Q: What does rev-vdW-DF2 give for the reaction Ru(C6H6)(chd)* → Ru(cyclo[CH2CHCHCHCHCH])(C6H6)* + H* on Ru(10-15) precovered with 5.9 NH per nm² (1.69 nm² cell, chd: 1,3-cyclohexadiene) (remark: this method missed its lab check on clean surfaces' barriers; the barrier may be far too high, as the path may not begin at the reactant's lowest pose; the layer rearranges into a higher form than its reference, and a lower one may exist; the search may have missed a lower arrangement of the layer; DFT didn't follow the whole path; the clean surface's value is doubtful)?
A: The change in transition-state energy from the clean surface, with both energies relative to the gas is 2.51 eV.

Q: What does RPBE//rev-vdW-DF2 give for the reaction Rh(C2H4)2(acac)* → Rh(C2H4)(acac)* + C2H4* on Rh(211) precovered with 5.6 CH3 per nm² (1.78 nm² cell, acac: acetylacetonate) (remark: DFT didn't follow the whole path; it binds differently on the clean surface)?
A: The change in transition-state energy from the clean surface, with both energies relative to the gas is 2.95 eV.

Task: estimate the RPBE//rev-vdW-DF2 result for the reaction MoO2(acac)2* + H* → MoO2(acac)* + Hacac* on Mo(321) precovered with 7.8 H per nm² (1.67 nm² cell, Hacac: acetylacetone (enol), acac: acetylacetonate) (remark: the barrier may be far too high, as the path may not begin at the reactant's lowest pose; the clean surface was searched harder than the layer; DFT didn't follow the whole path; the clean surface's cell may differ in width; the clean surface's value is doubtful; it binds differently on the clean surface).
Answer: change in transition-state energy from the clean surface, with both energies relative to the gas 0.88 eV